According to TM, Hf2Nb2WC5 [#160] ((0001) plane strained biaxially by +1.6%, remaining dimensions unchanged) has a calculated VBM–CBM gap of 0.0 eV. According to EAM (force field), Co3Ag2Cu [#12] (remark: without LO-TO splitting) has a highest Γ-point phonon frequency of 259 1/cm. According to BLYP, Pt2IrNiSi4 [#6] has a formation energy from the elements of -0.5 eV atom⁻¹. According to DFT (PBEsol), Ti2CrN3 [I4/mmm] has a lowest optical-branch frequency at the BZ center (negative for an imaginary mode) of 168.7 1/cm.